- Sn5Ge2Si3 (space group R3m), P = 3 GPa: PBEsol unit-cell parameter a 4.162 Å, lattice constant c 52.43 Å, D_calc 5.215 g cm⁻³, average nearest-neighbor distance ⟨d_NN⟩ 2.528 Å, shortest center-to-vertex distance in the Ge coordination polyhedron 2.505 Å, longest Ge–X distance (X = first-shell neighbor) 2.617 Å
- CdZnSe2 (space group Cm): WC heat of formation -0.57 eV/atom
- Li3SbSe3S (space group Cm): r2SCAN heat of formation -0.93 eV/atom
- HgP2 (space group Pna21): SOGGA (remark: doubtful) mean high-frequency relative permittivity 13.42, directionally averaged long-wavelength refractive index 3.663